First-principles data

compound  system  theory  remark  result
product complex of the gas-phase abstraction Ru(C2H5)Cp(CO)2 + O → Ru(CH3CH)Cp(CO)2 + OH  spin triplet  PW6B95-D3(BJ)//ωB97X-D3(BJ)  not checked against measurements  enthalpy relative to the separated reactants at 298 K -58.0 kJ mol⁻¹
amorphous In-Ga-Zn-O (In:Ga:Zn = 2:1:2)  In atom (neighbours O at 2.12, 2.13, 2.14, 2.17 and 2.17 Å; nearest metal Zn at 2.97 Å; 5.96 Å from the defect) at an O vacancy holding one H (charge 0; as H on metal; the missing O was bonded to 1 In and 3 Zn; nearest metals Zn at 1.8 Å, Zn at 2.3 Å, Zn at 2.3 Å, In at 3.1 Å and Zn at 3.6 Å)  HSE06 on r2SCAN geometries  not checked against measurements; a learned potential made the glass; this method's Ga and In couplings were 30 to 70% too small in two measured radicals; the isotropic part lacks core polarization; this form is never the stable one in HSE06  A_iso(¹¹⁵In) 71.0 MHz; smallest-magnitude principal value of the ¹¹⁵In hyperfine tensor 67.3 MHz; middle eigenvalue of the In-115 hyperfine matrix (ordered by magnitude) 68.1 MHz; largest-magnitude principal value of the ¹¹⁵In hyperfine tensor 77.5 MHz